Calculated properties

formula & symmetry & case & theory & result & measured \\
\hline
In4PtSr & P2_1/m & neutral O at an interstitial site, 24-atom simulation cell, with respect to the elemental phases & DFT (PBEsol) & formation energy E_f -2.58 eV & - \\
MgCu2-type CeNi2 & - & Mn at the Ni position, 1/16 substitution & r2SCAN+SOC & near-Fermi-level density of states (DOS, window half-width ≈ 0.4 eV) 1.774 states/eV per atom & - \\
GaHf4N2Sn & P-6m2 & - & rev-vdW-DF2 & near-Fermi-level density of states (DOS, window half-width ≈ 0.4 eV) 0.359 states/eV per atom & - \\
ilmenite-type LN & - & Ta at the Li position, 1/8 substitution & evGW0@r2SCAN & calculated width of the largest electronic gap close to E_F 2.980 eV; calculated E_gap (HOMO-LUMO) 1.837 eV & undoped LiNbO3 (R3c): optical gap = 3.72 eV (single crystal, nominally pure, congruent composition (Li-deficient), optical transmission edge) \\